We ran DFT (r2SCAN) on Mn at the Ir(111)/TiN(001) coincidence interface (substituting on the most open Ir site, one solute atom per 1.02 nm², matched at 16:11 surface cells, rotated by 4.3°, TiN strained by 3.6% and 0.3%) (remark: not checked against measurements; an idealized interface, with no sites tried inside the TiN) and found that its segregation energy from a substitutional site in bulk Ir (negative if bound) is -0.06 eV.
We ran RPBE on Co at the Ir(111)/Ti(0001) coincidence interface (one solute atom per 1.02 nm², matched at 16:13 surface cells, rotated by 13.9°, Ti strained by 2.7% and 2.7%) (remark: not checked against measurements; an idealized interface, with no sites tried inside the Ti; the interface's composition is only metastable; a lower structure may exist) and found that its segregation energy from a substitutional site in bulk Ir (negative if bound) (most stable site) is -0.15 eV.
When platinum solute at the Σ11[1-10](113) symmetrical tilt grain boundary in face-centered cubic iridium (substituting for Ir 2.3 Å from the boundary plane, one solute atom per 0.86 nm²) is calculated with DFT (r2SCAN) (remark: this method missed its lab check), the segregation energy from a substitutional site in bulk Ir (negative if bound) is 0.01 eV.